Computed values

| crystal | symmetry | system | method | result |
|---|---|---|---|---|
| Ti5MoCo4 | P4/mmm, No. 123 | +2.25% isotropic strain within the (001) plane | DFT (r2SCAN) | average DOS within approximately ±0.2 eV of the Fermi level 0.987 states/eV per atom; E_strain 14.23 meV per atom; avg. in-plane stress (+ = tension) 7.951 GPa |
| Ni5Au2Sb | I4/mmm, No. 139 | keeping the Ni5Mn2Sb lattice | DFT (r2SCAN) | stiffness matrix element C33 323.5 GPa; stiffness matrix element C44 102.0 GPa; Poisson's ratio (Voigt–Reuss–Hill average) 0.367; isotropic aggregate VP 5.321 km/s; S-wave velocity of the polycrystalline material 2.441 km/s; Debye temperature derived from elastic moduli 355.5 K |
| C2H2Cl4 | P21/c | - | SevenNet-l3i5+D3(BJ) (machine-learned potential) | volume 18 Å^3/atom |
| Y2HgAl | P4/mmm, No. 123 | keeping the Y2ZnAl lattice | HSE12 | theoretical VBM–CBM gap 0.0 eV |